r2SCAN+rVV10 run on amorphous HfO2 with 6.7 OH per 100 Å² of surface, reaction O-H* + ZrCl4 → O-ZrCl3* + HCl at a full inhibitor layer of aniline (bound by aniline + OH* → C6H6N* + H2O; 4.2 per nm²), less one molecule per cell,, 1.19 nm² cell (remark: one patch of a glass that a learned potential made) finished: Bader charge of the reacting H atom at the transition state = 0.39 e, Bader charge of the reacting Zr atom at the transition state = 2.51 e, Bader charge of the reacting Cl atom at the transition state = -0.39 e